- Zr3Zn2O (space group P4132), (001) surface, 3.6 Å film: optPBE-vdW work function 3.61 eV
- monoclinic Co2Pt4Ni3 intermetallic (space group C2/m, No. 12), (001) surface plane, 12.8 Å thick film: HISS work function 4.52 eV
- TiTa2Mo3 (space group P4/mmm), (110) surface, 6.7 Å film: r2SCAN work function 4.73 eV
- titanium vanadium carbide TiV2C2, film with its surfaces parallel to the (11-20) planes, ~7 Å thick, indexed on the ordered crystal's axes, outermost Ti replaced by Zr: PBEsol work function 3.44 eV